{"compound": "TaMo2ReS8", "space_group": "Pmm2", "system": "sulfur-site bromine (next to 1 Mo and 2 Ta), 1 in 16", "method": "DFT-LDA", "density of states within about 0.4 eV of the Fermi level [states/eV per atom]": 0.287}
{"compound": "Ge-IV", "method": "GFN1-xTB (tight binding)", "density of states within about 0.4 eV of the Fermi level [states/eV per atom]": 0.205}
{"compound": "LiAg2", "space_group": "P-3m1", "method": "PBE+D4", "density of states within about 0.4 eV of the Fermi level [states/eV per atom]": 0.276}
{"compound": "Si2CGe", "space_group": "P63mc", "system": "neutral vacant silicon site (4-fold site), 32-atom cell", "method": "DFT (PBE)", "density of states within about 0.4 eV of the Fermi level [states/eV per atom]": 0.177}
{"compound": "CuAlSn2O6", "space_group": "R3", "system": "aluminum-site zinc, 1 in 4", "method": "DFT (PBE)", "density of states within about 0.4 eV of the Fermi level [states/eV per atom]": 0.210}
{"compound": "NbWS4", "space_group": "P-6m2", "system": "sulfur-site antimony (next to 3 W), 1 in 16", "method": "PBE+D3(BJ)", "density of states within about 0.4 eV of the Fermi level [states/eV per atom]": 0.489}
{"compound": "BaPbSO6", "space_group": "F-43m", "system": "neutral vacant sulfur site, 36-atom cell", "method": "AM05", "remark": "doubtful: the average over energy may be far from the value at the Fermi level itself, and can even change the other way", "density of states within about 0.4 eV of the Fermi level [states/eV per atom]": 0.716}
{"compound": "Ti3W2Al11", "space_group": "P4mm", "method": "DFT (PBEsol)", "density of states within about 0.4 eV of the Fermi level [states/eV per atom]": 0.413}